Calculated properties

* RuCoAl2 [P4/mmm], -2.4% biaxial strain in the (001) plane: DFT (LDA) (remark: without LO-TO splitting) highest zone-center phonon 399 cm⁻¹
* In₄SeS₃ [P-3m1], +2% (0001) biaxial strain: PBE+D3(BJ) hole mass (harmonic mean over directions) 0.132 m_e, energy relative to the unstrained cell 5.366 meV/atom, mean in-plane stress, positive in tension 1.553 GPa
* tantalum tungsten nitride (TaW₂N₃) [R32], +1% (0001) biaxial strain: DFT-r2SCAN lattice constant a 5.058 Å, lattice constant c 8.588 Å, density 15.46 g/cm³, mean distance to the nearest neighbour 2.209 Å, shortest distance from N to its first shell of neighbours 2.209 Å, longest distance from N to its first shell of neighbours 2.216 Å
* gallium aluminum nitride (Ga₃AlN₄) [P3m1], +3% (0001) biaxial strain: DFT-PBEsol volume 12 Å³ per atom